According to HSE06, the complex formed by Sn incorporated on the Zn sublattice and Ag incorporated on the Zn sublattice (SnZn–AgZn) in zinc oxide (charge +2, spin 1/2, about C1 symmetry, nucleus: Zn with 4 O at 1.94 to 2.00 Å, 3.05 Å from the atom with the most spin) (remark: the isotropic part lacks core polarization) has a principal ⁶⁷Zn hyperfine value (smallest in size) of -7.71 MHz, a principal ⁶⁷Zn hyperfine value (middle in size) of -8.47 MHz and a principal ⁶⁷Zn hyperfine value (largest in size) of -12.1 MHz.